Computed values

- SiO2 on (001) silicon (model 2), Si atom (bonded to 2 O at 1.60 to 1.62 Å, 1 H at 1.65 Å and 1 Si at 2.26 Å; bonded to the added H; 0.5 Å into the amorphous SiO2 from the interface) at interstitial H (charge +1; 0.2 Å into the Si from the interface) in a stack: PBEsol ΔSCF on HSE06 geometries (remark: atoms' shifts narrowly missed their lab check; one small model of the interface; includes a wider rearrangement of the stack; atoms move off their sites; the frozen core made Si's shifts 12% too large in test molecules; includes this model's interface dipole) Si 2p binding energy shift with respect to the average in the interior of defect-free silicon 2.63 eV, Si 2p core-level shift in the initial-state approximation, relative to the average for atoms inside the silicon in the absence of the defect 1.99 eV, screening contribution to the Si 2p binding-energy shift with respect to the average inside the silicon without the defect 0.64 eV
- diamond cubic Si (space group Fd-3m), N on Si's site next to S on Si's site, charge +1, atom: Si with 1 S at 2.31 Å and 3 Si at 2.33 to 2.37 Å, 2.3 Å from the defect: r²SCAN ΔSCF (remark: such values missed their lab check; one k-point can split like atoms by about 0.3 eV; the frozen core may make Si's shifts 10 to 20% too large) ΔE_B(Si 2p) relative to the perfect crystal 1.15 eV, initial-state contribution to the Si 2p core-level shift relative to the perfect crystal 1.13 eV, final-state term of the Si 2p CLS (referenced to the defect-free bulk) 0.02 eV